DFT results

Compound & Symmetry & Case & Functional & Remark & Formation energy for E_F in the middle of the band gap [eV] \\
\hline
Ge (germanium) & - & Ru_Ge, at the chemical potential limit most favorable to the defect & r²SCAN with HSE06 band edges & further charges may be stable & 1.93 \\
rhombohedral HgGa4P4Se & R3m & N_Se, at the chemical potential limit most favorable to the defect & r²SCAN with HSE06 band edges & - & 2.49 \\